First-principles data

crystal & symmetry & case & functional & remark & result \\
\hline
ordered Si$_{0.5}$Ge$_{0.2}$Sn$_{0.3}$ & Cm & +1% biaxial strain in the (001) plane & GFN1-xTB (tight binding) & - & energy relative to the unstrained structure 1.531 meV per atom; mean in-plane normal stress in the tension-positive convention 0.994 GPa \\
ordered Cd$_{0.2}$Zn$_{0.8}$Se & I-4m2 & +1.6% uniaxial strain along [110], other dimensions held & DFT (PBE) & - & energy relative to the unstrained structure 1.195 meV per atom; σ (uniaxial, tension positive) 1.156 GPa \\
AuTe2I & Pmma, no. 51 & (001) plane strained biaxially by -2.4% & DFT (PBEsol) & - & energy relative to the unstrained structure 6.804 meV per atom; mean in-plane normal stress in the tension-positive convention -1.511 GPa \\
AlB2-type MgB2 & P6/mmm & +1.5% uniaxial strain along [1-100] & PET-OMAD-S (machine-learned potential) & - & energy relative to the unstrained structure 3.018 meV per atom; σ (uniaxial, tension positive) 6.674 GPa \\
α-quartz silica & P3$_2$21 & -1.6% biaxial strain in the (0001) plane & non-SCC DFTB (tight binding) & - & energy relative to the unstrained structure 1.606 meV per atom; mean in-plane normal stress in the tension-positive convention -1.300 GPa \\
willemite-II silicon nitride & - & +3% biaxial strain in the (001) plane, other dimensions held & vdW-DF-C09 & - & energy relative to the unstrained structure 28.61 meV per atom; mean in-plane normal stress in the tension-positive convention 14.88 GPa \\
In5AlP5As & P3m1 & +2.4% uniaxial strain along [1-100] & GFN1-xTB (tight binding) & - & energy relative to the unstrained structure 3.048 meV per atom; σ (uniaxial, tension positive) 1.618 GPa \\
Ti2SiGe3 & C222 & +1% biaxial strain in the (001) plane & MACE-MPA-0 (machine-learned potential) & - & energy relative to the unstrained structure 2.524 meV per atom; mean in-plane normal stress in the tension-positive convention 2.536 GPa \\
GeTi$_3$O$_8$ & P312 & -1.5% uniaxial strain along [0001] & rigid-ion Morse (force field) & doubtful & energy relative to the unstrained structure 1.770 meV per atom; σ (uniaxial, tension positive) -1.680 GPa \\
Cd$_6$S$_2$SeTe$_3$ & Cm & -2% biaxial strain in the (001) plane & Stillinger-Weber (force field) & - & energy relative to the unstrained structure 6.656 meV per atom; mean in-plane normal stress in the tension-positive convention -1.837 GPa \\
CoAg & P-6m2 & -3% uniaxial strain along [11-20], other dimensions held & EAM (force field) & - & energy relative to the unstrained structure 9.776 meV per atom; σ (uniaxial, tension positive) -7.598 GPa \\
fluorite-type nickel disilicide & - & -2.4% uniaxial strain along [001], other dimensions held & PET-OMAD-S (machine-learned potential) & - & energy relative to the unstrained structure 5.369 meV per atom; σ (uniaxial, tension positive) -5.658 GPa \\
CuGa$_5$Se$_8$ & P-42m & -2.4% uniaxial strain along [110] & DFT (PBEsol) & - & energy relative to the unstrained structure 3.629 meV per atom; σ (uniaxial, tension positive) -2.081 GPa \\
ordered HfSn$_{0.5}$Si$_{0.5}$O$_4$ & I-4m2 & +4.5% biaxial strain in the (100) plane & r2SCAN+D3(BJ)-ATM & - & energy relative to the unstrained structure 51.25 meV per atom; mean in-plane normal stress in the tension-positive convention 14.47 GPa \\
ordered In$_{0.5}$Ga$_{0.5}$P$_{0.5}$Sb$_{0.5}$ & Pmm2 & +2.4% biaxial strain in the (100) plane, other dimensions held & r2SCAN meta-GGA & - & energy relative to the unstrained structure 13.24 meV per atom; mean in-plane normal stress in the tension-positive convention 3.155 GPa \\
BaIn$_2$ & P4/nmm & -4.5% uniaxial strain along [110] & r2SCAN meta-GGA & doubtful & energy relative to the unstrained structure 15.00 meV per atom \\